With DFT-PBEsol, we obtain for the (100) surface of TaCo3 [I4/mmm] (7.2 Å film) a theoretical bandgap energy of 0.0 eV.
Calculations on a sheet of ordered In0.5Ga0.5Se0.5Te0.5 with DFT-r2SCAN (remark: doubtful) yield a CBM depth below vacuum of 4.7 eV.
With r2SCAN+rVV10, we obtain for a magnesium-on-titanium substitution in ZrTiMoCu [F-43m] (1 in 8) (remark: doubtful) a ΔE_sub of 1.0 eV.
Calculations on ordered Cs0.75K0.25Au [Im-3m] with PET-OMAD-S+D3(BJ) (machine-learned potential) yield a bulk modulus B of 21 GPa.
Calculations on potassium manganese chloride [P4/mbm] with DFT-PBEsol (remark: not the ground state) yield a highest spin moment of any atom of 4.441 Bohr magnetons. Experimentally, KMnCl3 (orthorhombic, Pnma) has an ordered moment of 3.78 μB (for Mn, 1.4 K).
Calculations on ordered Mg0.25Zn0.5Hg0.25Se0.25Te0.75 [Pm] with PBEsol+D3(BJ) yield an electron effective mass of 0.07 m_0.
Calculations on HgSnS(11-20) surface [P3m1] (5.9 Å film) with DFT (LDA) yield an ionization energy of 5.1 eV.
Calculations on MoCoNi2Si5(100) surface [Imm2] (7.6 Å film) with DFT-r2SCAN yield an electronic density of states near the Fermi level (within about 0.2 eV) of 0.425 states/eV per atom.
Calculations on SrCoAsO6 [P312] with PET-OMat-S+D3(BJ) (machine-learned potential) yield a volume of 13 A^3/atom.
With DFT-PBEsol, we obtain for a gallium-on-germanium substitution (site 2 of 3) in ZrNi6Ge6 [P-31m] (1 in 18) an electronic density of states near the Fermi level (within about 0.4 eV) of 0.641 states/eV per atom.
With DFT-HSE06, we obtain for ordered HgS0.75Se0.25 [Pm] a volume of 27 A^3/atom.
With PBEsol+DMFT, we obtain for MnCo5Ga2 [I4/mmm] a maximum long-time d-shell magnetic moment in the paramagnetic phase of 3.224 Bohr magnetons and a maximum equal-time d-shell moment of 3.461 Bohr magnetons.
With MS0, we obtain for a tellurium-on-phosphorus substitution (next to 6 Ru and 3 Ti) in TiRuP [P31m] (1 in 9) (remark: doubtful: it includes the strain energy of another functional's geometry) a ΔE_sub of 2.3 eV.
With DFT-HSE06, we obtain for ScAu2AgGa2(11-20) surface [P-3m1] (4.4 Å film) a theoretical bandgap energy of 0.0 eV.
With WC, we obtain for SrAg4 [I4/mmm] an electronic density of states near the Fermi level (within about 0.4 eV) of 0.347 states/eV per atom.
Calculations on a (010) film of Zr2ZnAl (about 8 Å thick (on the ordered crystal's own axes), with Mg for the outermost Al) with DFT-PBEsol yield a workfunction of 3.4 eV.
Calculations on Ba3ScAlBi4 [Cm] with MS0 (remark: doubtful: it includes the strain energy of another functional's geometry) yield a heat of formation of -0.8 eV per atom.
With r2SCAN+D3(BJ)-ATM, we obtain for Ti3InS6(11-20) surface [R-3] (8.7 Å film) a workfunction of 5.0 eV.
With r2SCAN+SOC, we obtain for Ti2MoAl3 [Cmmm] (remark: doubtful: it includes the strain energy of another functional's geometry) a heat of formation of -0.4 eV per atom.
With DFT-r2SCAN, we obtain for the (001) surface of Sr2SiF8 [C2/m] (4.4 Å film) an ionization energy of 8.3 eV.
With HSE03, we obtain for the (110) surface of Ti2VSn [P4/mmm] (7.0 Å film) (remark: doubtful: it includes the strain energy of another functional's geometry) a specific surface energy of 1.8 J/m².
Calculations on a manganese-on-zinc substitution in zinc-blende ZnO (1 in 27) with DFT-HSE06 yield a ΔE_sub of -0.6 eV.
With DFT-HSE06, we obtain for a neutral missing cesium atom (site 1 of 2) in CsFeF4 [P4/nmm] (24-atom cell) (remark: not the ground state) a theoretical largest gap near EF of 2.576 eV, a theoretical energy separation between the highest filled and lowest empty states of 0.000 eV, a total magnetization of the cell of 19 Bohr magnetons and a highest spin moment of any atom of 3.872 Bohr magnetons.
With r2SCAN+rVV10, we obtain for Ag substituting for Na (site 1 of 2) in Na2TlSbI6 [R3] (1 in 8) (remark: doubtful: it includes the strain energy of another functional's geometry) a ΔE_sub of 2.5 eV.